First-principles data

crystal & space group & theory & ΔHf [eV/atom] \\
\hline
KSnF5 & C222_1 & PBE & -2.63 \\
Rb2WO4 & C2/m & HSE06 & -2.19 \\